First-principles data

RPBE predicts that SnGeSi [Pmm2, no. 25] (uniaxial [001] strain of +1.5%, laterally clamped) has a DOS within ~0.4 eV of E_F of 0.096 states/eV per atom. PBE gives Co5Rh2Ru2Ta3 [Pmm2, no. 25] ((001) biaxial strain, ε_∥ = +3%, ε_⊥ = 0) a DOS within ~0.4 eV of E_F of 1.131 states/eV per atom and a mean biaxial stress (tension positive) of 14.15 GPa. r2SCAN predicts that Nb2Ti4CN5 [P-3m1, no. 164] has a DOS within ~0.4 eV of E_F of 0.339 states/eV per atom. r2SCAN gives W2HfTaN4 [Pmm2, no. 25] (Pmm2 ordering, 67% unlike pairs) a DOS within ~0.4 eV of E_F of 0.236 states/eV per atom and an energy per atom referenced to the Pmm2-ordered phase with 44% unlike pairs of -24.51 meV atom⁻¹. PBEsol predicts that Al2NiRu [I4/mmm, no. 139] has a DOS within ~0.4 eV of E_F of 0.363 states/eV per atom and a configurational energy (Cmmm ordering taken as zero) of 23.75 meV atom⁻¹. RPBE gives NiCo3Si8 [C2/m, no. 12] ((100) biaxial strain, ε_∥ = +3%, ε_⊥ = 0) a DOS within ~0.4 eV of E_F of 0.297 states/eV per atom. PW91 predicts that Nb7HfC2N6 [Pmm2, no. 25] has a DOS within ~0.4 eV of E_F of 0.430 states/eV per atom. PBEsol gives Sn2CoRu [P6/mmm, no. 191] (constrained to the FeCoSn2 lattice) a DOS within ~0.4 eV of E_F of 0.882 states/eV per atom, a spin polarisation of the electronic states near the Fermi level of -11.10 % and a highest spin moment of any atom of 0.753 Bohr magnetons. PBE predicts that Co7Zr4Ge6 [Im-3m, no. 229] (+3% uniaxial strain parallel to [001]) has a DOS within ~0.4 eV of E_F of 0.562 states/eV per atom, an energy relative to the unstrained structure of 8.057 meV atom⁻¹ and an axial stress under uniaxial loading (tensile positive) of 5.979 GPa. PBE gives Ti4Ni4GeSi3 [Pm] (+4.5% shear strain between [010] and [001]) a DOS within ~0.4 eV of E_F of 0.533 states/eV per atom. PBE predicts that WHfN2 [P-6, no. 174] (-2.25% equibiaxial strain in (0001)) has a DOS within ~0.4 eV of E_F of 0.150 states/eV per atom and a mean biaxial stress (tension positive) of -14.74 GPa. LDA gives IrRu2HfO8 [C2/m, no. 12] a DOS within ~0.4 eV of E_F of 0.599 states/eV per atom. LDA gives BiGa2I [P3m1, no. 156] a DOS within ~0.4 eV of E_F of 0.336 states/eV per atom. PBEsol predicts that Mo3VGe4Si4 [Imm2, no. 44] (+1.2% equibiaxial strain in (001)) has a DOS within ~0.4 eV of E_F of 0.306 states/eV per atom. LDA gives Zn2Ti [P63/mmc, no. 194] (constrained to the TiMn2 lattice) a DOS within ~0.4 eV of E_F of 0.891 states/eV per atom, a spin polarisation of the electronic states near the Fermi level of -10.98 % and a highest spin moment of any atom of 0.622 Bohr magnetons. Measurements on Co (phase not stated) find an ordered moment of 1.71 μB (for Co, spin moment, 3d plus 4s, neutron diffraction). PBE gives Co [Fmmm, no. 69] (remark: not the ground state) a DOS within ~0.4 eV of E_F of 2.034 states/eV per atom and a highest spin moment of any atom of 1.498 Bohr magnetons. PBEsol predicts that MoTaHfC3 [P-3m1, no. 164] (P-3m1 ordering, 33% unlike pairs) has a DOS within ~0.4 eV of E_F of 0.329 states/eV per atom and a configurational energy (P3m1 ordering taken as zero) of -7.870 meV atom⁻¹. PBEsol predicts that SnW3S7Se [P3m1, no. 156] has a DOS within ~0.4 eV of E_F of 0.088 states/eV per atom. PBE gives MoWSe2Te2 [Pm, no. 6] a DOS within ~0.4 eV of E_F of 0.306 states/eV per atom. optB88-vdW gives ReMoS3Se [Pmm2, no. 25] (uniaxial [010] strain of +1.6%, laterally clamped) a DOS within ~0.4 eV of E_F of 0.444 states/eV per atom. PBEsol predicts that Sn4S5Se2Te [Cm, no. 8] (remark: doubtful) has a DOS within ~0.4 eV of E_F of 0.132 states/eV per atom. PBEsol gives Zn2MnMg3O6 [P3m1, no. 156] (P3m1 ordering, 0% unlike pairs) a DOS within ~0.4 eV of E_F of 0.046 states/eV per atom, a spin polarisation of the electronic states near the Fermi level of 66.90 %, a highest spin moment of any atom of 3.819 Bohr magnetons and an energy per atom referenced to the P3m1-ordered phase with 25% unlike pairs of -0.658 meV atom⁻¹. LDA gives CrMo6WN8 [Pm, no. 6] ((001) biaxial strain, ε_∥ = +2%, ε_⊥ = 0) a DOS within ~0.4 eV of E_F of 0.487 states/eV per atom, an energy relative to the unstrained structure of 20.11 meV atom⁻¹ and a mean biaxial stress (tension positive) of 16.47 GPa. PBE+D3(BJ) gives ReTiW2S8 [P3m1, no. 156] (+2% uniaxial strain parallel to [11-20]) (remark: doubtful) a DOS within ~0.4 eV of E_F of 0.290 states/eV per atom and a spin polarisation of the electronic states near the Fermi level of 11.73 %. LDA predicts that InCuO [Cmme] has a DOS within ~0.4 eV of E_F of 0.174 states/eV per atom. LDA gives W3NbS8 [Cmcm, no. 63] (remark: doubtful) a DOS within ~0.4 eV of E_F of 0.253 states/eV per atom. r2SCAN gives Cu3Ba2YO7 [Pmmm, no. 47] (remark: doubtful) a DOS within ~0.4 eV of E_F of 0.280 states/eV per atom. AM05 predicts that In4Cu3Ni5 [P3m1, no. 156] has a DOS within ~0.4 eV of E_F of 0.544 states/eV per atom. r2SCAN predicts that Mg2LiO4 [Imma, no. 74] (remark: doubtful) has a DOS within ~0.4 eV of E_F of 0.136 states/eV per atom. PBEsol predicts that LuLaRu6Si4 [P6/mmm] (-3% biaxial strain in the (0001) plane) has a DOS within ~0.4 eV of E_F of 0.855 states/eV per atom and a mean biaxial stress (tension positive) of -10.03 GPa. PBEsol gives Ti3Ta5C4 [P3m1] (remark: doubtful: the average over energy may be far from the value at the Fermi level itself, and can even change the other way) a DOS within ~0.4 eV of E_F of 0.621 states/eV per atom. PBEsol gives ZnCd3Pb2Se6 [P4/mmm, no. 123] (pressurized to 1 GPa) a DOS within ~0.4 eV of E_F of 0.193 states/eV per atom.